Crystal  Symmetry  System  Functional  Remark  Result
cubic Zn₄SeS₃  P4̄3m  C-on-Se substitution, an ordered alloy  HSE06  the host's gap may be too narrow  ε(+3/+2) − E_v 0.46 eV; E_c − ε(+3/+2) 2.57 eV; ε(+2/0) − E_v 0.49 eV; E_c − ε(+2/0) 2.54 eV; ε(0/-1) − E_v 0.82 eV; E_c − ε(0/-1) 2.22 eV
α-Al₂O₃  -  Re-on-Al substitution, net spin 2 μB at charge +2 and 3 μB at charge +1  r2SCAN  this method missed its lab check  ε(+2/+1) − E_v 1.36 eV; E_c − ε(+2/+1) 5.79 eV